DFT results

InP in F-43m, interstitial Cu at the In core of the 30° Shockley partial, Burgers vector 1/6⟨112⟩, line along ⟨110⟩, glide plane (111), core structure: glide set, with its core atoms paired along the line, one defect per 16.7 Å of line / r2SCAN meta-GGA / Cu nearest-neighbour distance at the dislocation core (q = +1) 2.26 Å / q_Löwdin(Cu) at the dislocation core, defect charge q = +1 0.78 e / separation between the most favourable binding site and the centre of the dislocation core in charge state +1 2.3 Å / percentage excess in Voronoi volume, in the pristine core, at its preferred site in charge state +1 1.2 %